First-principles data

Crystal & Space group & Case & Theory & Remark & E(-/+) - E_VBM [eV] & E_CBM - E(-/+) [eV] & E(3-/-) - E_VBM [eV] & E_CBM - E(3-/-) [eV] \\
\hline
Ga2SbP & I-42d & Sb vacancy & r2SCAN with HSE06 band edges & further charges may be stable & 0.67 & 0.93 & 1.21 & 0.39 \\